| Formula | Space group | Case | Functional | Remark | Result |
|---|---|---|---|---|---|
| WPd3Cu2 | P4/mmm | Ag substituting for Cu, 1 in 8 | r2SCAN | - | DOS within ~0.4 eV of EF 0.581 states/eV per atom |
| Ti6CON | P4_2nm, tetragonal | - | vdW-DF-C09 | - | DOS within ~0.4 eV of EF 0.529 states/eV per atom |
| PtZn3 | Pmmn, orthorhombic | Co at the Pt position, 1 out of 8 | HSE06 | - | DOS within ~0.4 eV of EF 0.238 states/eV per atom |
| Ag3F8 | P2_1/c, monoclinic | Hg at the Ag position (site 1 of 2), 8.33% Hg-doped | HSE06 | - | DOS within ~0.4 eV of EF 0.171 states/eV per atom |
| BaMg2LaCo | P4/mmm | neutral La vacancy, 30-atom cell | r2SCAN | - | DOS within ~0.4 eV of EF 0.747 states/eV per atom |
| Ru3Pt5Al8 | Pm-3m, cubic | - | LDA | doubtful | DOS within ~0.4 eV of EF 0.426 states/eV per atom |
| La2Rh4InSn3 | P-4m2, tetragonal | neutral In-on-Sn antisite (5-fold site), 30-site supercell | SG4 | - | DOS within ~0.4 eV of EF 0.710 states/eV per atom |
| B11 TiAg | P4/nmm, tetragonal | - | r²SCAN+SOC | - | DOS within ~0.4 eV of EF 0.513 states/eV per atom |
| Mn2V3O8 | C2/m, monoclinic | - | r2SCAN | - | DOS within ~0.4 eV of EF 0.296 states/eV per atom; spin polarization near EF 98.24 %; largest local spin magnetic moment μ_spin 4.235 μ_B |
| Y8CN3 | R-3m, rhombohedral | La at the Y position (next to 3 N), 1 out of 32 | HSE06 | - | DOS within ~0.4 eV of EF 0.516 states/eV per atom |
| Pd3As | P1, triclinic | neutral vacant As site, 32-site supercell | HSEsol | - | DOS within ~0.4 eV of EF 0.368 states/eV per atom |
| Ba2SrPd | Immm, orthorhombic | - | AM05 | - | DOS within ~0.4 eV of EF 0.774 states/eV per atom |